NaLi2Ba4AgB4S12 (P21)
functional: DFT-r2SCAN
formation energy: -1.37 eV per atom

CaAg2S2 (P-3m1)
functional: DFT-r2SCAN
modulus of rigidity (G): 29 GPa
elastic modulus: 76 GPa

TiSBr (Pmmn)
functional: r2SCAN+rVV10
net magnetic moment μ: 0.00 Bohr magnetons per atom

CsGaSb4 (Pnma)
functional: DFT-r2SCAN
B0: 24 GPa

Ag2CuO4 (P21)
functional: r2SCAN+U
highest magnetic moment on any atom: 0.63 μ_B
μ0M: 0.00 T
ferromagnetic stabilization energy relative to the lowest competing magnetic order: -4 meV per magnetic atom

LiNb13O33 (C2/m)
functional: DD-RSH-CAM with spin-orbit coupling
calculated DD-RSH-CAM direct–fundamental gap difference Eg,dir − Eg: 0.50 eV

Ti3Ta3C4N2 (P-3m1)
functional: DFT-r2SCAN
modulus of rigidity (G): 213 GPa
elastic modulus: 519 GPa

Li3AuZnAlAs3 (C2221)
functional: DFT-r2SCAN
volume: 17.6 Å³ per atom